First-principles data

Sr12Ag2TlIn (Cmmm)
functional: r²SCAN
near-Fermi-level density of states (DOS, window half-width ≈ 0.4 eV): 0.895 states/eV per atom

Ti10TaNb (C2/m), +3.6% equibiaxial strain in (001)
functional: HSE12s
near-Fermi-level density of states (DOS, window half-width ≈ 0.4 eV): 1.164 states/eV per atom

KTi2PbO6 (C2/c)
functional: TASK
near-Fermi-level density of states (DOS, window half-width ≈ 0.4 eV): 0.195 states/eV per atom

MnPd2Al4 (R-3m), spins alternating (10-11) planes
functional: GGA-PBEsol
near-Fermi-level density of states (DOS, window half-width ≈ 0.4 eV): 0.543 states/eV per atom
maximum site-projected spin moment: 2.073 μB
total energy relative to the ferromagnetically initialized calculation: 36.65 meV per Mn atom

NbW3S7Te (P3m1)
functional: vdW-DF2
near-Fermi-level density of states (DOS, window half-width ≈ 0.4 eV): 0.220 states/eV per atom

Sr4Ga2C (I4_1/amd)
functional: r²SCAN
near-Fermi-level density of states (DOS, window half-width ≈ 0.4 eV): 0.876 states/eV per atom

HfNbSe4 (P-3m1)
functional: DFT-LDA
near-Fermi-level density of states (DOS, window half-width ≈ 0.4 eV): 0.397 states/eV per atom

Bi2SbS4 (Imma), -2% uniaxial strain along [100]
functional: DFT-LDA
near-Fermi-level density of states (DOS, window half-width ≈ 0.4 eV): 0.318 states/eV per atom

HfScIr2 (P4_2/mmc), +3.6% uniaxial strain parallel to [100]
functional: r²SCAN
remark: doubtful: the cells may differ in a second way, such as a distortion that only some of them made, so their differences needn't come from the stated change
near-Fermi-level density of states (DOS, window half-width ≈ 0.4 eV): 0.517 states/eV per atom

Ti2CrIr2CuGa2 (Fmm2)
functional: BEEF-vdW
near-Fermi-level density of states (DOS, window half-width ≈ 0.4 eV): 0.623 states/eV per atom
spin polarization ratio near the Fermi energy: -42.72 %
maximum site-projected spin moment: 1.255 μB

Co6Al2BC (R-3m)
functional: r²SCAN
near-Fermi-level density of states (DOS, window half-width ≈ 0.4 eV): 0.492 states/eV per atom
spin polarization ratio near the Fermi energy: -1.15 %
maximum site-projected spin moment: 0.960 μB

TaMo3Ru10Co2 (I4/mmm), under 7.5 GPa pressure
functional: r²SCAN
near-Fermi-level density of states (DOS, window half-width ≈ 0.4 eV): 0.926 states/eV per atom

MoMnAs (P4/nmm)
functional: GGA-PBEsol
near-Fermi-level density of states (DOS, window half-width ≈ 0.4 eV): 0.525 states/eV per atom
E − E(F-43m ordering): 284.5 meV/atom

WCo2Pt (I-4m2), spin-paired calculation
functional: r²SCAN
near-Fermi-level density of states (DOS, window half-width ≈ 0.4 eV): 1.159 states/eV per atom

GeSi3C3Sn (P3m1), -3% uniaxial strain parallel to [0001]
functional: PBEsol+SOC
near-Fermi-level density of states (DOS, window half-width ≈ 0.4 eV): 0.112 states/eV per atom

LaMnC2 (P4_1)
functional: GGA-PBEsol
near-Fermi-level density of states (DOS, window half-width ≈ 0.4 eV): 0.481 states/eV per atom
spin polarization ratio near the Fermi energy: -50.75 %
maximum site-projected spin moment: 2.213 μB

Mo5CrN6 (C2/m), using the Hf5CrN6 cell parameters
functional: r²SCAN
remark: doubtful
near-Fermi-level density of states (DOS, window half-width ≈ 0.4 eV): 0.530 states/eV per atom
spin polarization ratio near the Fermi energy: 4.02 %
maximum site-projected spin moment: 2.738 μB

Ti3NbAl8 (Cm)
functional: rMS-RPBEl
near-Fermi-level density of states (DOS, window half-width ≈ 0.4 eV): 0.425 states/eV per atom

MgZrIrCo (P-43m)
functional: GGA-PBEsol
near-Fermi-level density of states (DOS, window half-width ≈ 0.4 eV): 0.426 states/eV per atom
spin polarization ratio near the Fermi energy: 10.05 %
maximum site-projected spin moment: 0.553 μB

NiSi2P3 (Cm), Imm2 configuration
functional: BEEF-vdW
near-Fermi-level density of states (DOS, window half-width ≈ 0.4 eV): 0.290 states/eV per atom

Si8Ge3C3Sn2 (Pm)
functional: WC
near-Fermi-level density of states (DOS, window half-width ≈ 0.4 eV): 0.133 states/eV per atom

CrPt12 (Im-3)
functional: GGA-PBEsol
remark: not the ground state
near-Fermi-level density of states (DOS, window half-width ≈ 0.4 eV): 1.334 states/eV per atom
spin polarization ratio near the Fermi energy: 17.55 %
Hill shear modulus: 73.62 GPa
E_VRH: 202.1 GPa
elastic stiffness c11: 375.9 GPa
elastic stiffness c12: 207.4 GPa

NbSnS4 (Pmmn)
functional: r²SCAN
near-Fermi-level density of states (DOS, window half-width ≈ 0.4 eV): 0.361 states/eV per atom

Co2TaN3 (C2/m)
functional: TASK
near-Fermi-level density of states (DOS, window half-width ≈ 0.4 eV): 0.562 states/eV per atom

Sr3Sc2ZrO9 (P-3m1)
functional: GGA-PBEsol
near-Fermi-level density of states (DOS, window half-width ≈ 0.4 eV): 0.730 states/eV per atom

Fe2Pt3Pd7 (C2/m), using the Fe2Pt3Ni7 cell parameters
functional: r²SCAN
near-Fermi-level density of states (DOS, window half-width ≈ 0.4 eV): 0.702 states/eV per atom
spin polarization ratio near the Fermi energy: -24.52 %
Hill shear modulus: 148.3 GPa
E_VRH: 405.0 GPa
maximum site-projected spin moment: 3.345 μB
Voigt-Reuss-Hill Poisson ratio ν_VRH: 0.365

CrRu2ZnCd (Pmmn)
functional: GGA-PBEsol
near-Fermi-level density of states (DOS, window half-width ≈ 0.4 eV): 0.812 states/eV per atom

GeSnC (P2/c)
functional: BEEF-vdW
remark: doubtful: the cells may differ in a second way, such as a distortion that only some of them made, so their differences needn't come from the stated change
near-Fermi-level density of states (DOS, window half-width ≈ 0.4 eV): 0.086 states/eV per atom

TaNb2MoS8 (Pmm2), +0.5% uniaxial strain parallel to [100]
functional: rev-vdW-DF2
near-Fermi-level density of states (DOS, window half-width ≈ 0.4 eV): 0.594 states/eV per atom
E_strained − E_unstrained: 0.232 meV/atom
uniaxial stress (tension positive): 0.838 GPa

WMo2O8 (P-3m1), +1% biaxial strain in the (001) plane
functional: HSE
near-Fermi-level density of states (DOS, window half-width ≈ 0.4 eV): 0.205 states/eV per atom

Y2FeC (Immm), spin-paired calculation
functional: GGA-PBEsol
near-Fermi-level density of states (DOS, window half-width ≈ 0.4 eV): 0.924 states/eV per atom
total energy with respect to the ferromagnetically initialised solution: 33.55 meV per Fe atom

Ca3V2O7 (I4/mmm)
functional: HSE
near-Fermi-level density of states (DOS, window half-width ≈ 0.4 eV): 0.215 states/eV per atom